Calculated properties

[r²SCAN molecular dynamics] initially bare Al(111), then modified (added O: 3.6 per nm²), recoil ejection of Al from the surface, kick along the outward normal to the Al atom, which has 6 Al-Al and 2 Al-O bonds to the surface and lies 0.61 Å below the highest atom, 0.83 nm² cell at 0 K, one trajectory after a recoil of 6.779 eV: outward z-displacement of Al at time 66.47 fs = 3.55 Å, outward z-displacement of Al at time 83.8 fs = 4.06 Å, outward z-displacement of Al at time 104.8 fs = 4.54 Å, outward z-displacement of Al at time 128.79 fs = 5.02 Å